DFT results

[LDA] IrAgCu2 (space group P2/m): average DOS within approximately ±0.2 eV of the Fermi level = 0.671 states/eV per atom, mean Fermi velocity ⟨vF⟩ = 4.057 10⁵ m/s
[MGGAC] Ca2Rh3Co (space group R-3m): average DOS within approximately ±0.2 eV of the Fermi level = 0.720 states/eV per atom, spin polarization around the Fermi energy = -21.70 %, largest on-site spin moment = 1.863 μB
[r2SCAN] tetragonal ZnV2Ga4 (space group I4/mmm): average DOS within approximately ±0.2 eV of the Fermi level = 0.428 states/eV per atom
[LDA] cubic TiCuPtAl (space group F-43m): average DOS within approximately ±0.2 eV of the Fermi level = 0.424 states/eV per atom, mean Fermi velocity ⟨vF⟩ = 2.617 10⁵ m/s
[PBEsol] trigonal PdAuNiSn2 (space group P3m1): average DOS within approximately ±0.2 eV of the Fermi level = 0.409 states/eV per atom, Hill-averaged shear modulus GH = 23.33 GPa, Young's modulus E in the Hill approximation = 65.85 GPa, elastic stiffness coefficient c11 = 157.8 GPa, elastic stiffness coefficient c12 = 118.2 GPa, elastic stiffness coefficient c13 = 89.54 GPa
[BEEF-vdW] orthorhombic La2Ag3AuSi4 (space group C222), 4.5 GPa: average DOS within approximately ±0.2 eV of the Fermi level = 0.255 states/eV per atom
[r²SCAN+SOC] HgCu4 (space group I4/m), +2% uniaxial strain along [110], other dimensions held: average DOS within approximately ±0.2 eV of the Fermi level = 0.278 states/eV per atom
[r2SCAN] Sr2NiAl2Ga (space group P-6m2), on the lattice of Sr2PdAl2Ga: average DOS within approximately ±0.2 eV of the Fermi level = 0.699 states/eV per atom
[r2SCAN] tetragonal MoRuSi (space group I4mm): average DOS within approximately ±0.2 eV of the Fermi level = 0.559 states/eV per atom, mean Fermi velocity ⟨vF⟩ = 3.937 10⁵ m/s, unscreened plasma energy averaged over polarisation directions = 4.777 eV, in-plane Drude plasma frequency = 5.236 eV, Drude plasma energy ħω_p along the c axis = 3.692 eV, mean ρ0 × λ over crystal directions = 10.45 10⁻¹⁶ Ω m²
[vdW-DF-cx] tetragonal RuPt (space group P4/mmm), +2.25% [100]/[001] shear strain: average DOS within approximately ±0.2 eV of the Fermi level = 1.404 states/eV per atom, mean Fermi velocity ⟨vF⟩ = 4.831 10⁵ m/s, E_strain = 4.847 meV atom⁻¹, shear stress = 4.767 GPa
[LDA] cubic V6ZnSb (space group Pm-3): average DOS within approximately ±0.2 eV of the Fermi level = 1.775 states/eV per atom
[OFR2] MoNi3Zn2 (space group P4/mmm): average DOS within approximately ±0.2 eV of the Fermi level = 0.607 states/eV per atom
[rev-vdW-DF2] monoclinic NbV2Al3 (space group C2/m): average DOS within approximately ±0.2 eV of the Fermi level = 0.639 states/eV per atom
[optB88-vdW] trigonal HfSeTe (space group P3m1), 1.5 GPa: average DOS within approximately ±0.2 eV of the Fermi level = 0.165 states/eV per atom, mean Fermi velocity ⟨vF⟩ = 3.261 10⁵ m/s
[WC] Hf2NbRu2Cu (space group P4mm): average DOS within approximately ±0.2 eV of the Fermi level = 0.449 states/eV per atom
[r2SCAN] tetragonal TiNbMoAl (space group P4mm): average DOS within approximately ±0.2 eV of the Fermi level = 0.467 states/eV per atom, mean Fermi velocity ⟨vF⟩ = 2.952 10⁵ m/s, unscreened plasma energy averaged over polarisation directions = 2.870 eV, in-plane Drude plasma frequency = 2.953 eV, Drude plasma energy ħω_p along the c axis = 2.696 eV, mean ρ0 × λ over crystal directions = 25.69 10⁻¹⁶ Ω m²